gaseous SiH2F, name: fluorosilyl radical / B2GP-PLYP-D3(BJ)//ωB97X-D3(BJ) / adiabatic ionization potential 8.02 eV / adiabatic EA 1.34 eV
bare Si(100), with buckled dimers (p(2×2)), C atom (bonded to H, 2 C and Zr; one of 5 alike) of intact adsorbed ZrCp(NMe2)3, coverage 0.85 per nm² / r2SCAN ΔSCF on r2SCAN+rVV10 geometries (remark: its lab check passed, but had no case like this; partly dissociated, with a bond stretched by over 18%; less sure, as electrons probably drifted into a level that the hole pulls down) / E$_{B}$(C 1s) (adsorbate-free surface E$_{vac}$ = 0, calibrated to one experimental line) 290.31 eV